Calculated properties

| Crystal | Symmetry | System | Functional | Remark | Result |
|---|---|---|---|---|---|
| hexagonal Ti6SnSb2 | #189 | - | PBEsol | without LO-TO splitting | highest-frequency Γ mode without LO–TO splitting 315 1/cm |
| Heusler ScCu2Ga | Fm-3m | (110) surface, 10.8 Å film | r²SCAN | - | density of electronic states g(E) within roughly 0.2 eV on either side of the Fermi level 0.466 states/eV per atom |
| hexagonal Nb2MoVS8 | #187 | P dopant on a S site (site 2 of 4), substituted fraction x = 1/24 | r2SCAN+D3(BJ) | - | lattice constant a 3.267 angstrom; c-axis length 24.20 angstrom; mean distance between the dopant and its 3 nearest neighbours 2.411 angstrom; relative change in mean atomic volume -0.107 % |
| tetragonal YCu6Ge2 | #123 | neutral Y vacancy, 36 atoms per supercell | PBEsol | - | density of electronic states g(E) within roughly 0.4 eV on either side of the Fermi level 0.345 states/eV per atom |
| triclinic Ga6Al2N5As3 | #1 | - | r²SCAN | - | lattice constant a 3.480 angstrom; b lattice parameter 6.703 angstrom; c-axis length 10.72 angstrom |
| triclinic Y6Si2SbTe3 | #2 | Ga dopant on a Si site, substituted fraction x = 1/6 | PBEsol | - | density of electronic states g(E) within roughly 0.4 eV on either side of the Fermi level 0.287 states/eV per atom |
| trigonal Hf6FeGe2 | #157 | neutral N interstitial, 27-atom supercell, referenced to the pure elements | optPBE-vdW | doubtful: it includes the strain energy of another functional's geometry | formation enthalpy -2.5 eV |
| triclinic Ti7VC2N6 | #1 | - | PBEsol | - | density of electronic states g(E) within roughly 0.4 eV on either side of the Fermi level 0.397 states/eV per atom |
| Be2La2O5 | C2/c | - | HSE06 | - | lattice constant a 7.532 angstrom; b lattice parameter 7.326 angstrom; c-axis length 7.408 angstrom |
| tetragonal VNi2Ga | #139 | Nb dopant on a vanadium site, substituted fraction x = 1/8 | HSE06 | - | density of electronic states g(E) within roughly 0.4 eV on either side of the Fermi level 0.482 states/eV per atom |
| CuC3NH4I | P-1 | - | HSE06+D3 | - | lattice constant a 4.287 angstrom; b lattice parameter 8.124 angstrom; c-axis length 8.163 angstrom; density ρ 3.179 g/cm^3; mean nearest-neighbour (NN) spacing 1.388 angstrom; average interlayer spacing 6.689 angstrom |
| Sr2CuO3 | Immm | Al substituting for Cu, 1 in 5 | r2SCAN+SOC | doubtful: it includes the strain energy of another functional's geometry | substitution energy E_sub -3.5 eV |